Computed values

| Compound | Symmetry | Case | Theory | Remark | Result |
|---|---|---|---|---|---|
| bare Ru(0001) | - | surface Ru atom (bonded to 9 Ru, and to In of the adsorbate; level with the adsorbate-free surface's top heavy atom; one of 3 alike) beside reacted InMe3 (split into CH3In (on Ru) and 2 × CH3 (on Ru)), coverage 0.99 per nm² | r²SCAN on r²SCAN+rVV10 geometries | other products may be lower | Bader charge of Ru (ground state) -0.18 e; Bader charge of Ru (with the core hole, counting its charge) -0.45 e; range of the initial-state Ru 3d5/2 shifts over the like atoms (highest less lowest) 0.06 eV |
| Al | Fm-3m | fully relaxed (111)[-1-12] shear deformation | DFT (r2SCAN) | - | stiffness of the softest long-wavelength acoustic wave (at 14% shear strain) 18.9 GPa |
| HfB2 | P6/mmm | dissolved Ru, element-rich limits at μi = μi(pure element) or where a vacancy formation energy reaches zero, other compounds neglected | RPBE on r²SCAN geometries | not checked against measurements; may not be converged with the cell's size; this route is in doubt | equilibrium activation energy of diffusion as an interstitial, from its most stable site (Hf-rich) 7.50 eV; equilibrium activation energy of diffusion as an interstitial, from its most stable site (B-rich) 10.43 eV |
| Au | Fm-3m | Sb on Au's site at the intrinsic stacking fault on (111) | r²SCAN (VASP) | - | relaxation volume (far from the fault) 7.1 Å³ |
| Ga2O3 in the amorphous phase | - | O atom (bonded to 4 Ga; 2.47 Å from the defect) at an O vacancy holding one H (charge -1; as H on metal; the missing O was bonded to 3 Ga; nearest metals Ga at 1.3 Å, Ga at 1.6 Å, Ga at 2.6 Å, Ga at 3.5 Å and Ga at 3.5 Å) | DFT (r2SCAN) | not checked against measurements; a learned potential made the glass; metals trap two of the electrons, and in HSE06 such forms are almost never as stable as charge +1; without the cell's charged background, about 0.2 eV higher per unit of positive charge; with the core hole its sign may differ | initial-state O 1s binding-energy shift (relative to its element's mean in the defect-free film) 0.46 eV; initial-state O 1s binding-energy shift (relative to the same atom without the defect) -0.34 eV |
| amorphous Ga-Zn-O with Ga:Zn = 1:1 | - | O vacancy holding one H (charge 0; as H on metal; the missing O was bonded to 2 Ga and 1 Zn; nearest metals Zn at 1.8 Å, Ga at 1.9 Å, Zn at 2.5 Å, Ga at 2.8 Å and Ga at 3.3 Å) | hybrid DFT (HSE06) | not checked against measurements; a learned potential made the glass | energy relative to the mean of the two neighbouring charge states (positive if this form is never stable) 0.56 eV |
| Hf(NMe2)4 adsorbed on hydroxylated monoclinic HfO2(-111), with 2.3 terminal OH and 2.3 bridging OH per nm² | - | adsorbed as the whole molecule, 0.76 per square nanometre | r²SCAN+rVV10 | at best metastable, as a reacted form is lower in r2SCAN+rVV10 | shortest bond from adsorbate N to surface Hf 2.35 Å; shortest bond from adsorbate Hf to surface O 2.14 Å; shortest hydrogen bond (O-H···N, from the surface's H to the acceptor) 1.75 Å; largest change in Hf-N bond length on adsorption 0.300 Å; largest change in C-N bond length on adsorption 0.038 Å; largest change in C-H bond length on adsorption -0.011 Å |
| Sc-substituted Pbca Hf0.5Zr0.5O2 (antipolar orthorhombic), Sc/(all cations) = 6.25%, compensating O vacancy site fraction = 1.56% | - | in-plane cell vectors of the polar phase's (001) plane scaled by +1% biaxial strain, own orientation of lowest energy, one special quasi-random Hf15Zr15Sc2O63 cell | r²SCAN+rVV10 | - | effective coordination number of O 3.4; mean bond length of O 2.142 Å |